crystal & space group & system & method & remark & result \\
\hline
t-hafnium dioxide & - & (110) plane strained biaxially by -2% & WC & - & energy relative to the unstrained cell 12.99 meV/atom; mean in-plane stress, positive in tension -10.21 GPa \\
zinc dichloride (ZnCl$_{2}$) & - & two-dimensional (2D) nanosheet, isotropic in-plane strain of -2% & PBE & - & energy relative to the unstrained cell 6.276 meV/atom; mean in-plane stress, positive in tension -1.245 N/m \\
GeSi2O6 & C2 & +1.2% uniaxial strain along [001] & rigid-ion Morse (force field) & - & energy relative to the unstrained cell 0.470 meV/atom; uniaxial stress, positive in tension 0.904 GPa \\
scandium orthotantalate (ScTaO$_{4}$) & Cmmm, orthorhombic & (100) plane strained biaxially by -1% & PBEsol & - & energy relative to the unstrained cell 4.042 meV/atom; mean in-plane stress, positive in tension -5.183 GPa \\
SnGeS$_{2}$Se$_{2}$ & - & two-dimensional (2D) nanosheet, uniaxial Δa/a$_{0}$ = +2% at fixed transverse dimensions, with a the shortest lattice vector & r2SCAN & - & energy relative to the unstrained cell 3.246 meV/atom; uniaxial stress, positive in tension 1.400 N/m \\
InAl2N3 & P3m1 & -4.5% biaxial strain in the (0001) plane, other dimensions held & LDA & - & energy relative to the unstrained cell 69.52 meV/atom; mean in-plane stress, positive in tension -23.02 GPa \\
AlSc4N5 & R-3m & +1% biaxial strain in the (0001) plane & r2SCAN & - & energy relative to the unstrained cell 3.507 meV/atom; mean in-plane stress, positive in tension 5.136 GPa \\
ZrMoMn$_{2}$Ru$_{4}$ & R$\bar{3}$m, rhombohedral & +1.5% equibiaxial strain in (0001), other strain components zero & PET-OMat-S (machine-learned potential) & - & energy relative to the unstrained cell 9.948 meV/atom; mean in-plane stress, positive in tension 6.837 GPa \\
chalcopyrite MgSiN2 & I-42d & +0.8% uniaxial strain along [001] & PBE & - & energy relative to the unstrained cell 0.178 meV/atom; uniaxial stress, positive in tension 0.708 GPa \\
monoclinic dirubidium molybdate & - & +1.5% strain applied along the [100] axis & PBEsol0 & doubtful: it includes the strain energy of another functional's geometry & energy relative to the unstrained cell 0.652 meV/atom \\
Ga$_{2}$AlAs$_{3}$ & Imm2, orthorhombic & (001) plane strained biaxially by +2% & PBEsol & doubtful & energy relative to the unstrained cell 5.908 meV/atom \\
Pb$_{6}$CdZnSe$_{8}$ & P2/m, monoclinic & (001) plane strained biaxially by +1.5% & PET-OMAD-S (machine-learned potential) & - & energy relative to the unstrained cell 2.187 meV/atom; mean in-plane stress, positive in tension 0.893 GPa \\
Hf2NbO6 & P-3m1 & +0.75% uniaxial strain along [1-100] & PET-OMAD-S (machine-learned potential) & - & energy relative to the unstrained cell 0.452 meV/atom; uniaxial stress, positive in tension 1.811 GPa \\
rhombohedral elemental antimony & - & (0001) plane strained biaxially by +1% & SevenNet-0 (machine-learned potential) & - & energy relative to the unstrained cell 1.140 meV/atom; mean in-plane stress, positive in tension 0.558 GPa \\
CoNi$_{3}$Si$_{8}$ & R$\bar{3}$m, rhombohedral & (0001) plane strained biaxially by +1% & PET-MAD-S 1.6 (machine-learned potential) & - & energy relative to the unstrained cell 2.534 meV/atom; mean in-plane stress, positive in tension 3.121 GPa \\
HfZrSn$_{2}$Se$_{8}$ & - & two-dimensional (2D) nanosheet, uniaxially strained by -2.4% along a shortest lattice vector & optB88-vdW & doubtful & energy relative to the unstrained cell 4.168 meV/atom \\
HgSiNP & P3m1, trigonal & -1.5% strain applied along the [11$\bar{2}$0] axis & rSCAN & - & energy relative to the unstrained cell 1.650 meV/atom; uniaxial stress, positive in tension -2.042 GPa \\
WMoSe$_{4}$ & - & two-dimensional (2D) nanosheet, isotropic in-plane strain of +3% & Stillinger-Weber (force field) & - & energy relative to the unstrained cell 24.08 meV/atom; mean in-plane stress, positive in tension 3.842 N/m \\
orthorhombic Ba2SiO4 & Pnma & +1.5% biaxial strain in the (010) plane & rigid-ion Morse (force field) & - & energy relative to the unstrained cell 3.003 meV/atom; mean in-plane stress, positive in tension 1.890 GPa \\
In$_{5}$Ga$_{3}$Se$_{5}$S$_{3}$ & Pm, monoclinic & (001) plane strained biaxially by +1% & SevenNet-0+D3(BJ) (machine-learned potential) & - & energy relative to the unstrained cell 1.584 meV/atom; mean in-plane stress, positive in tension 0.925 GPa \\
KSn₂AsBr₂ & P6̄m2, no. 187 & +3.6% [0001]/[112̄0] shear strain & PBE & - & energy relative to the unstrained cell 2.140 meV/atom; shear stress 0.582 GPa \\
InGaScAlO$_{6}$ & Cm, monoclinic & +2.4% equibiaxial strain in (001), other strain components zero & MACE-MPA-0 (machine-learned potential) & - & energy relative to the unstrained cell 13.65 meV/atom; mean in-plane stress, positive in tension 7.047 GPa \\
tetragonal Be$_{12}$Ti & - & (100) plane strained biaxially by +1.5% & MACE-MPA-0 (machine-learned potential) & - & energy relative to the unstrained cell 4.095 meV/atom; mean in-plane stress, positive in tension 4.994 GPa \\
Cu$_{2}$Ti$_{3}$TeP$_{6}$O$_{24}$ & R3, rhombohedral & (0001) plane strained biaxially by -1.5% & PET-MAD-S 1.6+D3(BJ) (machine-learned potential) & - & energy relative to the unstrained cell 2.525 meV/atom; mean in-plane stress, positive in tension -2.002 GPa \\